Calculated properties

We ran GGA-PBEsol on LiTaO$_{3}$ (R3c) (LiNbO$_{3}$-type, uniaxial tension along [10$\bar{1}$1], other stress components relaxed) and found that its true stress at 8.5% tensile strain is 12.4 GPa and its true stress at 10% tensile strain is 12.2 GPa.
We ran PBEsol + Boltzmann transport with a constant mean free path on ZrP2 (Pnma) (r2SCAN structure, axes b < a < c) (remark: the same calculation in r2SCAN missed its lab check; the mean Hall coefficient's sign depends on the scattering that is assumed; so anisotropic that a polycrystal's value can lie far from the mean) and found that its normal Hall coefficient at 295 K (low field along a, negative for n-type conduction) is 22.8 ×10⁻¹⁰ m³/C, its ordinary R$_{H}$ (B ∥ b, B → 0, 295 K) is -45.6 ×10⁻¹⁰ m³/C, its weak-field ordinary Hall constant at 295 K for a c-axis field (positive if hole-like) is -2.52 ×10⁻¹⁰ m³/C and its 295 K ordinary Hall coeff. (low field, avg. over directions, − for electrons, + for holes) is -8.45 ×10⁻¹⁰ m³/C.
We ran PBEsol + Kubo-Greenwood on randomly distributed substitutional Ta on Si sites in TaSi$_{2}$ (P6$_{2}$22) (18% of Si sites, equivalent to 12.2 per 100 total lattice sites, no thermal vibrations, isotropic average) (remark: not checked against measurements) and found that its residual resistivity ρ$_{0}$ is 195 micro-ohm cm and its specific residual resistivity of the defects ρ$_{0}$/c is 16 μΩ cm per % of sites.
When B-substituted β-Ga$_{2}$O$_{3}$ (C2/m, B on Ga sites, B/(B+Ga) = 8.33 at.%, 3.2×10²¹ cm⁻³) (periodic neutral impurity centers, 4 O in the first coordination shell, pristine r2SCAN lattice vectors, non-SOC calculation) is calculated with LAK on r2SCAN geometries (remark: the same calculation in HSE06 missed its lab check; other states lie between the host-like edges), the theoretical change in E$_{g}$ with doping (host-like valence edge to host-like conduction edge) is 0.126 eV.